WSSe (Pnma), neutral vacancy on the S sublattice (V$_\text{S}$), 24-atom supercell, referenced to the pure elements
functional: HSE06+D3(BJ)
remark: doubtful: it includes the strain energy of another functional's geometry
formation energy: 4.2 eV

Ca$_2$ScPt$_7$P$_3$ (I$\bar{4}$m2), neutral Pt-on-P antisite defect (Pt$_\text{P}$) (4-fold site), 26-atom supercell, referenced to the pure elements
functional: HSE
remark: doubtful: it includes the strain energy of another functional's geometry
formation energy: 3.1 eV

InGa2P3 (P2), neutral O interstitial, 24-atom cell, from the pure elements
functional: LDA
remark: doubtful: it includes the strain energy of another functional's geometry
formation energy: -1.8 eV

Ga3As2Sb (P-4m2), neutral Ga vacancy (site 2 of 3), 24-atom cell, from the pure elements
functional: r²SCAN
formation energy: 2.7 eV

ZrMoSeTe3 (P3m1), neutral Zr-on-Mo antisite, 24-atom cell, from the pure elements
functional: r²SCAN+rVV10
formation energy: -1.3 eV

ScCo$_2$In (P4/mmm), neutral vacancy on the In sublattice (V$_\text{In}$), 32-atom supercell, referenced to the pure elements
functional: PET-OMAD-S (machine-learned potential)
formation energy: 3.2 eV

PbCd5S3Te3 (Cm), neutral S-on-Te antisite (next to 4 Cd), 36-atom cell, from the pure elements
functional: r²SCAN
formation energy: -0.2 eV

GeSi4 (I-4m2), neutral Si vacancy (site 2 of 5), 50-atom cell, Si-rich
functional: GGA-PBEsol
remark: doubtful
formation energy: 3.6 eV

Mg3Pt12Ag (P4/mmm), neutral Mg-on-Pt antisite (site 3 of 5), 32-atom cell, from the pure elements
functional: PET-OMAD-S (machine-learned potential)
formation energy: -0.7 eV

Pd5AuAs (P4/mmm), neutral Au vacancy, 28-atom cell, from the pure elements
functional: optB88-vdW
remark: doubtful: it includes the strain energy of another functional's geometry
formation energy: 1.6 eV

Ti5Ge2Sb (I4/mcm), neutral Sb vacancy, 32-atom cell, from the pure elements
functional: r²SCAN
formation energy: 5.1 eV

MoPtNi$_2$ (I4/mmm), neutral vacancy on the Pt sublattice (V$_\text{Pt}$), 32-atom supercell, referenced to the pure elements
functional: vdW-DF-cx
remark: doubtful: it includes the strain energy of another functional's geometry
formation energy: 2.7 eV